Computed values

Formula	Symmetry	Case	Method	Remark	Result
CoH(tmeda)Cl adsorbed on Co(0001)	-	tmeda: tetramethylethylenediamine	rev-vdW-DF2	some starts fell apart, so it may be short-lived	d_min(Co_ads-Co_surf) 2.31 Å; smallest bond length between Cl of the adsorbate and Co of the surface 2.38 Å; smallest bond length between H of the adsorbate and Co of the surface 1.75 Å; r_max(Co–N), adsorbate-internal bonds 2.28 Å; d_C–N of the adsorbed species 1.48 Å; internal C-C bond length of the adsorbate 1.51 Å
Pt	Fm-3m	free-standing 0.44 nm diameter [100] nanowire, 4 atoms per repeat	PBEsol	-	largest atomic moment, m_max 0.45 μB; signed sum of atomic magnetic moments in the 4-atom cell 1.80 μB